{"formula": "Al_ad on free-standing ML SnO", "xc": "HSE06", "remark": "the same atoms are lower as another defect; such sites, shapes and spins missed their lab check", "height of the Al atom above the outermost atomic plane (q = +1) [angstrom]": 1.76, "Al Bader charge, charge state +1 [e]": 0.89, "total magnetic moment (spin only) in charge state 0 [μ_B]": 1, "nearest-neighbor distance of the Al atom (to O) in the 0 charge state [angstrom]": 1.81, "Al Bader charge, charge state 0 [e]": 1.96, "total magnetic moment (spin only) in charge state -1 [μ_B]": 0.0}